Calculated properties

Formula & Symmetry & System & Theory & Remark & Result \\
\hline
RuAl & Pm-3m & randomly placed In atoms on Ru sites, 11.8 per 100 lattice sites, or 24% of the Ru sites, atoms at rest, averaged over directions & LDA + Kubo-Greenwood on PBEsol geometries & - & residual resistivity ρ_0 111 micro-ohm cm; residual resistivity per unit defect concentration 9.4 μΩ cm per % of sites \\
4H-SiC & P63mc & Be on Si's site next to Mg on Si's site, 4H polytype, charge 0, spin 1, on the hexagonal site of Si and the hexagonal site of Si, about C1 symmetry, nucleus: Mg with 4 C at 2.13 to 2.16 Å, part of the defect, 2.13 Å from the atom with the most spin & r2SCAN on HSE06 geometries & may be spin-contaminated; the isotropic part lacks core polarization & ²⁵Mg isotropic hyperfine coupling constant 6.01 MHz; anisotropic ²⁵Mg hyperfine coupling constant b (A∥ = a + 2b) 0.63 MHz \\
amorphous Ga-Zn oxide (Ga:Zn = 5:1) & - & O atom (bonded to 2 Ga and 1 Zn; 3.62 Å from the defect) at an O vacancy (charge +2; the missing O was bonded to 3 Ga; nearest metals Ga at 1.8 Å, Ga at 2.4 Å, Ga at 2.6 Å, Ga at 2.9 Å and Ga at 3.3 Å) & HSE06 on r2SCAN geometries & such values missed their lab check; a learned potential made the glass; includes a lasting rearrangement of the glass & ¹⁷O NMR quadrupolar coupling parameter C_Q 5.51 MHz \\
α-cristobalite SiO2(101) surface with 4.9 single silanol groups per nm² & - & band of the Si-O stretch of O bonded to Hf and Si (mixed with the Hf-O stretch of O bonded to Hf and Si; one mode per cell) at the reacting site after the step O-Hf(OMe)3* + H2O → O-Hf(OH)(OMe)2* + MeOH (earlier: Hf(OMe)4 monomer binds at O-H and loses OMe as MeOH), 1.6 nm² cell & DFT-PBEsol & the product may have lower forms & average bond length for the stretching mode 1.616 Å \\